- perovskite SrTiO3 with 2 Sr replaced by Ba and 2 Ti by Zr in a supercell of 8 formula units, single special quasirandom structure, fully relaxed (zero stress), SG Cc: r2SCAN+rVV10 (remark: not checked against measurements) mean bond distance around Zr 2.069 Å, minimum Zr bond distance d_min 2.028 Å, Zr-site ECoN 6, maximum zirconium offset with respect to its site in the ideal structure 0.04 Å, maximum oxygen offset with respect to its site in the ideal structure 0.41 Å